We ran PBE0-D3(BJ)//ωB97X-D3(BJ) on gas-phase negative ion formation via e⁻ + SiH2(NiPr2) → SiH(NiPr2)⁻ + H (remark: not checked against measurements) and found that its thermochemical threshold energy at 0 K is 2.01 eV.
When dissociative electron capture by gaseous AlCl2(NH2) to give AlCl(NH2) + Cl⁻ is calculated with ωB97M-V//ωB97X-D3(BJ) (remark: not checked against measurements), the thermochemical threshold energy at 0 K is 1.60 eV.